Compound; System; Method; Remark; Result
H/TiN(100) with 2.8 H atoms nm⁻² adsorbed on the originally clean surface; 0.71 nm² cell; r2SCAN+rVV10; from a provisional projection; "average ICOHP of the H-Ti bonds for added H coordinated to 1 Ti -3.41 eV; ICOBI bond index of the H–Ti bonds, averaged over added H with Ti coordination number 1 0.72"
rearranged form of bare C54-TiSi2(001), after adsorbing 0.6 H per nm²; 1.57 nm² cell; r2SCAN+rVV10; from a provisional projection; "mean H-Ti ICOHP (added H bonded to 1 Si and 1 Ti) -0.87 eV; mean H-Ti bond order ICOBI (added H bonded to 1 Si and 1 Ti) 0.14; mean H-Si ICOHP (added H bonded to 1 Si and 1 Ti) -5.10 eV; mean H-Si bond order ICOBI (added H bonded to 1 Si and 1 Ti) 0.69"